We ran DFT-PBE on monoclinic Ga3AlNAs3 (Cm) (remark: doubtful) and found that its electronic density of states near the Fermi level (within about 0.2 eV) is 0.049 states/eV per atom.
When tetragonal GaAl2P3 (I-4m2) is calculated with DFT-PBE (remark: doubtful: it includes the strain energy of another functional's geometry), the energy relative to the ordered C222 structure is -0.294 meV/atom.
We ran PET-MAD-S 1.6+D3(BJ) (machine-learned potential) on tetragonal YSc2InN4 (I-4m2) and found that its volume is 12 Å^3/atom.
When trigonal Cs3BiSbI9 (P3m1) is calculated with DFT-PBEsol, the CBM effective mass is 0.24 m₀.
When orthorhombic SrMgO2 (Pnma) is calculated with DFT (r2SCAN), the density is 4.328 g/cm^3, the mean nearest-neighbor separation is 2.124 Å, the a-axis length is 5.829 Å, the unit cell dimension b is 3.350 Å, the cell length c is 11.31 Å and the mean bond length between the Mg site and its 4 nearest neighbours is 1.989 Å.
When tetragonal InSb (P4/nmm) is calculated with optB88-vdW (remark: doubtful), the electronic density of states near the Fermi level (within about 0.2 eV) is 0.268 states/eV per atom and the average Fermi velocity is 5.629 10⁵ m/s.
We ran DFT (r2SCAN) on monoclinic SiGe3O8 (C2) (uniaxial [100] strain of +1%) and found that its m_h* (harmonic average over directions) is 2.743 m₀, its ΔE vs. the undeformed cell is 0.177 meV/atom and its σ (uniaxial, tension positive) is 0.394 GPa.
We ran PBE+D3(BJ) on hexagonal MoReS2Te2 (P-6m2) (under 3 GPa pressure) and found that its a-axis length is 3.339 Å, its cell length c is 12.28 Å, its density is 8.424 g/cm^3, its mean nearest-neighbor separation is 2.541 Å, its shortest bond length from S to its first coordination sphere is 2.396 Å and its distance from S to its farthest first-shell neighbor is 2.396 Å.